Computed values

DFT-HSE06 run on tetragonal Sr₂GaTaO₆ (strontium gallium tantalate) (I4/m) finished: assured electron DOS mass mde calculated with the HSE06 hybrid functional = 1.60 mₑ, minimum direct CB1–CB2 splitting near the CBM (HSE06, up to 5 eV) = 0.04 eV
DFT-HSE06 run on rhombohedral SmAgO₂ (R3̄m) (remark: without spin-orbit coupling) finished: assured electron DOS mass mde calculated with the HSE06 hybrid functional = 0.63 mₑ, minimum direct CB1–CB2 splitting near the CBM (HSE06, up to 5 eV) = 2.94 eV